Computed values

Calculations on O transfer from adsorbed cyclo[CH(O)CHCH$_{2}$CH$_{2}$CHCH] to the Ir(100) surface to form adsorbed chd (chd: 1,3-cyclohexadiene) with optB88-vdW//rev-vdW-DF2 (remark: the same calculation in rev-vdW-DF2 missed its lab check) yield an activation energy from the adsorbed reactant of 0.92 eV.
Calculations on the reaction HCOOH* → COOH* + H* on Ru(0001) precovered with 1.3 DMBD per nm² (1.59 nm² cell, dmbd: 2,3-dimethylbutadiene) with optB88-vdW//rev-vdW-DF2 (remark: the same calculation in rev-vdW-DF2 missed its lab check on clean surfaces' barriers) yield an activation energy from the adsorbed reactant of 0.30 eV and an activation energy of the reverse reaction from the separately adsorbed products of 1.14 eV.
With rev-vdW-DF2, we obtain for the reaction chd* → cyclo[CH2CHCHCHCHCH]* + H* on Mo(110) precovered with 2.3 (EtCp) per nm² (1.75 nm² cell, chd: 1,3-cyclohexadiene) (remark: this method missed its lab check on clean surfaces' barriers) an activation energy from the adsorbed reactant of 0.19 eV.
Calculations on RhH(CO)$_{4}$* → RhH(CO)$_{3}$* + CO* on Rh(111) with 7.9 CO/nm² preadsorbed (surface cell area 1.01 nm²) with rev-vdW-DF2 (remark: this method missed its lab check on clean surfaces' barriers; a bond is so stretched that an adsorbate may be little more than its pieces; a ligand is bound by another atom than usual; a pose with a barely broken bond is lower; an adsorbed state may be short-lived; the saddle has no imaginary mode on a rigid slab) yield an activation energy from the adsorbed reactant of 0.06 eV.